DFT results

At the AM05 level, Pt2FeNi2Si2 (space group No. 12) shows a net magnetic moment μ of 0.34 μB/atom. At the HISS level, the (010) surface of Na2UO3 (space group No. 12) (10.2 Å film) shows a net magnetic moment μ of 0.33 μB/atom. At the r²SCAN level, the (101) surface of Mn2FeAl3 (space group P4/mmm) (10.8 Å film) shows a net magnetic moment μ of 1.16 μB/atom. According to r²SCAN, a (001)-oriented slab of Ti2Co7 (about 12 Å thick, with Ni for the outermost Co) (remark: doubtful) has a net magnetic moment μ of 0.80 μB/atom. According to vdW-DF-cx, the (101) surface of MnPt4Ni5 (space group No. 83) (9.2 Å film) has a net magnetic moment μ of 0.80 μB/atom. According to LDA (VWN), a sheet of PuBr3 (space group Cmcm) (2 layers) has a net magnetic moment μ of 1.25 μB/atom. According to r²SCAN, the (001) surface of ScFe4P2 (space group P42/mnm) (8.8 Å film) has a net magnetic moment μ of 1.24 μB/atom. At the PBEsol+SOC level, the (110) surface of TiTa2Te4 (space group No. 12) (3.5 Å film) shows a net magnetic moment μ of 0.25 μB/atom. According to r²SCAN, the (001) surface of CaCoF4 (space group No. 88) (10.9 Å film) has a net magnetic moment μ of 0.50 μB/atom. At the r²SCAN level, Ti4Cu2Al3Pt (space group No. 38) shows a net magnetic moment μ of 0.29 μB/atom. At the GGA-PBEsol level, Co2Pd5AuNi6 (space group No. 5) shows a net magnetic moment μ of 0.66 μB/atom. According to r²SCAN+D3(BJ), a sheet of PdCuBr6 (space group C2/m) (1 layer) has a net magnetic moment μ of 0.12 μB/atom. According to GGA-PBEsol, ScTi3Co16Au4 (space group No. 215) has a net magnetic moment μ of 0.80 μB/atom. According to HSE06, the (110) surface of DyAsO4 (space group I41/amd) (5.0 Å film) has a net magnetic moment μ of 0.83 μB/atom. According to LDA, Fe3Co2 (space group No. 123) has a net magnetic moment μ of 2.30 μB/atom. According to r²SCAN, cubic double perovskite barium holmium tantalate has a net magnetic moment μ of 0.40 μB/atom. According to HSE06, the (010) surface of MnPt6Zn5 (space group Cmmm) (12.0 Å film) (remark: not the ground state) has a net magnetic moment μ of 0.38 μB/atom. At the GGA-PBEsol level, half-Heusler ErAuSn shows a net magnetic moment μ of 0.89 μB/atom. According to SOGGA, the (010) surface of NaMn3O6 (space group No. 12) (8.4 Å film) has a net magnetic moment μ of 1.00 μB/atom. According to HSE06, CuAl2-type iron digermanide has a net magnetic moment μ of 0.69 μB/atom. According to HSE06, Co4Pt5Ni (space group No. 123) (remark: doubtful: the cells may be in different spin or electronic states, so their differences needn't come from the stated change) has a net magnetic moment μ of 1.17 μB/atom. At the GGA-PBEsol level, the (100) surface of LiFeN (space group No. 31) (7.1 Å film) shows a net magnetic moment μ of 0.21 μB/atom. According to HSE12, a (100)-oriented slab of KMnF3 (potassium trifluoromanganate) (about 9 Å thick, with H for the outermost F) has a net magnetic moment μ of 1.00 μB/atom. According to LDA, the (100) surface of VPd5 (space group No. 65) (5.8 Å film) has a net magnetic moment μ of 0.18 μB/atom. According to mBEEF, a (10-11)-oriented slab of CoPt4 (about 7 Å thick ({733} on the underlying cubic axes)) has a net magnetic moment μ of 0.57 μB/atom. At the BEEF-vdW level, the (100) surface of MgMnSi (space group P4/nmm) (7.6 Å film) shows a net magnetic moment μ of 0.73 μB/atom. According to r²SCAN+rVV10, the (111) surface of Mn2Rh6B (space group No. 225) (17.9 Å film) has a net magnetic moment μ of 1.00 μB/atom. According to r²SCAN+rVV10, the (100) surface of BaMnAs2O8 (space group No. 12) (8.1 Å film) (remark: not the ground state) has a net magnetic moment μ of 0.08 μB/atom. At the HSE06 level, Ti2WCo (space group Cmmm) shows a net magnetic moment μ of 0.01 μB/atom. At the vdW-DF2 level, MnFe2Pt8 (space group C2/m) shows a net magnetic moment μ of 1.06 μB/atom. At the r²SCAN level, the (10-10) surface of KCrS2 (space group P-3m1) (9.3 Å film) shows a net magnetic moment μ of 0.75 μB/atom. According to AM05, the (100) surface of Rb2VCl3F (space group No. 71) (8.4 Å film) (remark: not the ground state) has a net magnetic moment μ of 0.43 μB/atom.